First-principles data

| Crystal | Space group | System | Theory | Remark | Calculated energy band gap [eV] | observed |
|---|---|---|---|---|---|---|
| CaZn3Al | I4mm | (100) surface, 10.4 Å film | HSE06 | - | 0.00 | - |
| Co3PtPd2 | C2/m | (100) surface, film 16.4 angstroms in thickness | HSE12s | - | 0.00 | - |
| MgCu2GeS3Se | Cm | - | SCAN0 | - | 2.79 | - |
| Zn2SnO4 | Cmmm | - | evGW0@r²SCAN | - | 2.61 | - |
| RuIr4Co3 | P4/mmm | (110) surface, 9.3 Å film | r2SCAN | doubtful | 0.00 | - |
| LiTaCoAl | F-43m | - | WC | - | 0.91 | - |
| ordered Mg0.2Hg0.8Se0.2Te0.8 | Imm2 | (100) surface, film 4.6 angstroms in thickness | HSE06 | - | 2.04 | - |
| Zr2PtGe | - | (010) slab, ~8 Å thick, indexed on the ordered crystal's axes, outermost Pt replaced by Ag | HISS | - | 0.00 | - |
| ordered Cd0.5Hg0.5S | Pmc21 | (010) surface, film 14.3 angstroms in thickness | vdW-DF3-opt2 | - | 0.64 | - |
| Ca2SnS4 | Pbam | - | TPSSh | - | 1.64 | Ca2SnS4 (orthorhombic): band gap = 2.32 eV |
| RuCuZn2 | Fm-3m | - | HSE06 | - | 0.00 | - |
| TaPd2Zn | - | (110) slab, approx. thickness 8 Å, Co instead of the outermost Pd | HSE06 | - | 0.00 | - |
| ordered Zr0.5Ti0.5O2 | - | (110) slab, ~7 Å thick ({100} of the parent tetragonal lattice), outermost O replaced by S | MS-B86bl | - | 1.20 | - |
| Au2Zn3 | Fdd2 | - | r2SCAN | - | 0.00 | - |
| LaWN2 | C2/m | - | SOGGA | - | 0.00 | - |
| ZrRh5Al4 | - | (101) slab, film thickness ~9 Å, plane indexed on the ordered lattice | HSEsol | - | 0.00 | - |